{"compound": "SrCu2O3", "space_group": "Cmmm", "system": "Ag substituting for Cu, 1 in 12", "method": "PET-OMat-S (machine-learned potential)", "substitutional energy [eV]": 1.21}
{"compound": "MnCu2Ga", "space_group": "P4/mmm", "system": "neutral Cu-on-Mn antisite, 32-atom cell, from the pure elements", "method": "MACE-MPA-0 (machine-learned potential)", "formation energy E_f [eV]": -0.03}
{"compound": "WPd₂Ag", "space_group": "P4/mmm", "method": "MACE-MPA-0 (machine-learned potential)", "C44 [GPa]": 66.63, "polycrystalline Poisson's ratio ν (Hill average)": 0.326}
{"compound": "Mg₅Zn₂In", "space_group": "Fmmm", "method": "N12", "DOS within ~0.4 eV of E_F [states/eV per atom]": 0.377}